First-principles data

Compound	Space group	Theory	Energy of formation [eV/atom]
monoclinic V$_{3}$MoB$_{4}$	Pm	r2SCAN meta-GGA	-0.82